Computed values

crystal	symmetry	case	theory	remark	result
Cl–Si(111) (one Si–Cl bond per top-layer atom)	-	Si atom (in SiH3; bonded to 3 H, and to Cl of the surface) of reacted Si2H6 (split into SiH3 (on Si) and ClH3Si (with Cl from the slab, with no bond to the surface)), surface coverage 0.87 nm⁻²	HSE06 ΔSCF on r²SCAN+rVV10 geometries	not checked against measurements; other products may be lower	Si 2p3/2 core-electron binding energy shift (ΔCEBE) relative to Si bound to 3 H and Si in an isolated Si2H6 molecule 0.46 eV
the reaction Ru(acac)2(CO)2* → Ru(acac)2(CO)* + CO* on Ru(0001) precovered with 15.7 Zn per nm²	-	1.59 nm² cell, acac: acetylacetonate	harmonic transition-state theory on optB88-vdW//rev-vdW-DF2	the same calculation in rev-vdW-DF2 missed its lab check on clean surfaces' barriers; may be too fast, as any rise to the separated fragments isn't counted	log10 k_fwd (s⁻¹) at 200 °C -5.0; log10 k_fwd (s⁻¹) at 300 °C -2.0; log10 k_fwd (s⁻¹) at 400 °C 0.1; common logarithm of the reaction probability per molecule striking the surface from the gas at 300 °C -15.0
cadmium selenide	F-43m, no. 216	tensile axis ∥ [110], all other σ_ij = 0	PBEsol	not checked against measurements	critical engineering strain ε_c at peak tensile stress 20 %
bare Rh(111)	-	ordered monolayer of the amine C8H19N (R-NH2 → RNH2*, R = octyl), 4.02 molecules per nm², 1 per cell	BEEF-vdW on rev-vdW-DF2 geometries	not checked against measurements	energy change per molecule on reaction of the gas with the uncoated surface (negative if energy is released) -1.13 eV; work function of the unfunctionalized surface 5.35 eV
oxygen interstitial near the heterointerface of an amorphous HfO2 film on amorphous InGaZnO4	-	3.2 Å into the amorphous HfO2 from interface 2, bonded to 1 Hf + 1 O at charge +2, bonded to 1 Ga + 2 In + 1 Zn at charge -2	HSE06	one site in one model; the defect moves or rebonds away from this site; not converged with the cell's size; its depth differs with its charge; this method missed its lab check	Hubbard U of the defect level, U_eff, with q = +1 as the middle charge state -1.00 eV; Hubbard U of the defect level, U_eff, with q = -1 as the middle charge state -1.90 eV
oxygen interstitial near the heterointerface of an amorphous ZrO2 film on amorphous Al2O3	-	0.2 Å into the amorphous Al2O3 from interface 2, bonded to 1 Al + 1 O + 2 Zr at charge 0, bonded to 2 Al + 1 Zr at charge -2, Fermi level at the VBM of amorphous ZrO2, against O2 molecules	HSE06	one site in one model; the defect moves or rebonds away from this site; not converged with the cell's size; its depth differs with its charge; not checked against measurements	E^f (q = -2) 4.76 eV
OH-terminated α-cristobalite SiO2(101) bearing 4.9 single Si–OH groups per square nanometer	-	surface O atom (bonded to H and Si, and to Mn of the adsorbate; level with the adsorbate-free surface's top heavy atom) beside the adsorbed product of the step O-Mn(EtCp)* + H2O → O-Mn(OH)* + EtCpH (earlier: Mn(EtCp)2 binds at O-H and loses EtCp as EtCpH), surface coverage 0.61 nm⁻²	r²SCAN+rVV10	the product may have lower forms	interatomic distance between bonded O and H atoms 0.97 angstrom; interatomic distance between bonded O and Si atoms 1.66 angstrom; r(O_surf–Mn_ads) 2.24 angstrom
Si-doped t-Hf0.25Zr0.75O2 (P42/nmc, 3.12% Si on cation sites)	-	unstressed, disorder represented by a single Zr24Hf7SiO64 quasirandom cell	LDA	not checked against measurements	minimum pseudocubic lattice parameter 5.022 angstrom; length of the middle pseudocubic axis 5.023 angstrom; pseudocubic long-axis length 5.086 angstrom
fully strained Si0.5Ge0.5 on Si(001)	-	Ge atom (bonded to 4 Si at 2.38 to 2.40 Å; 2.6 Å from the defect's centre; 7.7 Å into the Si0.5Ge0.5 from the other interface) at interstitial H (charge -1; 7.5 Å into the Si0.5Ge0.5 from the interface) in a stack	HSE06 ΔSCF	atoms' shifts narrowly missed their lab check; one small model of the interface	Ge 2p chemical shift relative to the same atom in the absence of the defect -0.33 eV
a single Rh adatom at a B step (with a triangular microfacet) of Pd(111)	-	-	transition-state theory on PBEsol	the same calculation in r2SCAN+rVV10 missed its lab check on barriers; the adatom is metastable, as it's lower once it enters or rearranges the surface	hopping rate per path for step descent at 25 °C 0.18 s⁻¹; hopping rate per path for step descent at 100 °C 76 s⁻¹; hopping rate per path for step descent at 250 °C 75000 s⁻¹; hopping rate per path for step descent at 400 °C 3.4e+06 s⁻¹
HF2⁻ + NH4⁺ cleavage of GeH3-H at its Ge-H bond in water	-	direct mechanism with no adduct intermediate, 3 additional explicit waters, preformed etchant complex at 1 mol/L	LC-ωPBE-D3(BJ)/SMD//B3LYP-D4	this method missed its lab check; the change with temperature is unreliable; ωB97M-V's barriers for Ge and SiGe are far above those from measured etch rates	common logarithm of the transition-state theory (TST) rate per bond per second with 1 molar pre-associated etchant at 80 °C -7.6
transition state of the gas-phase protolysis Rh(CH2CHCHCH2)Cp + PH3 → Rh(CH2CHCHCH2)(PH2) + CpH	-	singlet-state reaction	ωB97X-D3(BJ)	-	length of the breaking Rh–C bond 2.25 angstrom; Mayer bond order for the Rh-C bond being cleaved 0.78; length of the breaking H–P bond 1.71 angstrom; Mayer bond order for the H-P bond being cleaved 0.46; distance between the Rh and P atoms of the bond being made 2.25 angstrom; Mayer bond order of the developing rhodium–phosphorus bond 0.86
amorphous In-Ga-Zn oxide (In:Ga:Zn = 2:3:1)	-	O atom (neighbours Ga at 1.88 Å (which has 5 O), Ga at 1.89 Å (4 O), In at 2.09 Å (6 O), Zn at 2.27 Å (5 O)), defect-free, quenched sample 8, 1 eV broadening, energy scale calibrated to ZnO's measured peak	r²SCAN with half a core hole	not checked against measurements; a learned potential made the glass	absolute height of the 1st of 2 peaks in the oxygen K-edge absorption spectrum 0.93 Mb; cross section at the 2nd of 2 maxima in the O K-edge NEXAFS 1.12 Mb
aqueous Ti(OH)3-OTi(OH)3 + OH⁻ reaction (Ti–O cleavage, TiO2 cluster model)	-	2 extra explicit H2O, [etchant] = 1 M, hydrolysis pathway	ωB97M-V/SMD//B3LYP-D4	this method missed its lab check; includes the metal's uptake of water; the metal may hold too few waters; forms with a further bridge, which can be much lower, were left out	reactant complex (RC) electronic energy relative to infinitely separated reactants -140.9 kJ mol⁻¹; electronic activation energy ΔE‡ for breaking the Ti–O bond, referenced to infinitely separated reactants -96.3 kJ mol⁻¹; electronic energy of the post-reactive complex measured from the reactants at infinite separation -107.6 kJ mol⁻¹
wurtzite aluminum nitride	P63mc, no. 186	Pd-on-Al substitution, charge +1, spin 1, about C3v symmetry, nucleus: Al with 4 N at 1.87 to 1.89 Å, 3.18 Å from the atom with the most spin, mean of 6 alike	PBEsol on HSE06 geometries	-	²⁷Al quadrupolar coupling constant -2.52 MHz; site spin magnetisation (Voronoi-cell integration) 0.012 electrons
Y-doped antipolar orthorhombic Pbca HfO2 with 6.25% Y on the cation sites and 1.56% charge-compensating O vacancies on the O sites	-	on a (001) polar-phase template at +1% epitaxial strain, in its own energetically favored orientation, one Hf30Y2O63 quasirandom configuration	LDA	not checked against measurements	minimum pseudocubic lattice parameter 4.946 angstrom; length of the middle pseudocubic axis 5.042 angstrom; pseudocubic long-axis length 5.246 angstrom